Computed values

DD-PBE0 on HSE06 geometries predicts that carbon incorporated on the silicon sublattice complexed with boron incorporated on the silicon sublattice in β-Si$_3$N$_4$ (charge 0, spin 1/2, about C1 symmetry) has a total spin population on the B atoms of 0.00 electrons, a total spin population on the C atoms of 0.00 electrons, a total spin population on the N atoms of 0.98 electrons and a total spin population on the Si atoms of 0.02 electrons.
PBEsol on HSE06 geometries predicts that boron incorporated on the carbon sublattice in 4H-SiC (4H polytype, charge 0, spin 1/2, on the quasi-cubic site of C, about C1 symmetry) has a total spin population on the B atoms of 0.24 electrons, a total spin population on the C atoms of 0.57 electrons and a total spin population on the Si atoms of 0.19 electrons.
DD-PBE0 on HSE06 geometries gives a nitrogen vacancy in h-BN (at the measured lattice, charge 0, spin 1/2, about Cs symmetry) a total spin population on the B atoms of 0.87 electrons and a total spin population on the N atoms of 0.13 electrons.
PBEsol on HSE06 geometries predicts that manganese at an interstitial site complexed with boron on a lattice site in Si (charge +1, spin 5/2, about C3v symmetry) has a total spin population on the B atoms of 0.10 electrons, a total spin population on the Mn atoms of 3.26 electrons and a total spin population on the Si atoms of 1.64 electrons.
PBEsol on HSE06 geometries gives a silicon vacancy complexed with boron incorporated on the germanium sublattice in zinc blende SiGe (space group F$\bar{4}$3m) (an ordered alloy, charge -1, spin 1, about C3v symmetry) (remark: the ground state is unsure) a total spin population on the B atoms of 0.01 electrons, a total spin population on the Ge atoms of 1.22 electrons and a total spin population on the Si atoms of 0.77 electrons.
HSE06 predicts that magnesium incorporated on the silicon sublattice complexed with boron incorporated on the silicon sublattice in quartz (SiO$_2$) (space group P3$_2$21) (charge 0, spin 1/2, about C1 symmetry) has a total spin population on the B atoms of 0.00 electrons, a total spin population on the Mg atoms of 0.00 electrons, a total spin population on the O atoms of 1.00 electrons and a total spin population on the Si atoms of 0.00 electrons.